Calculated properties

Task: estimate the MACE-MPA-0 (machine-learned potential) result for AlPOTe2Se (space group P1).
Answer: volume 27.9 Å3/atom

Q: What does MN12-SX give for the sodium magnesium arsenide NaMgAs (space group P-6m2)?
A: The calculated lowest direct band-gap energy E_dir is 1.478 eV.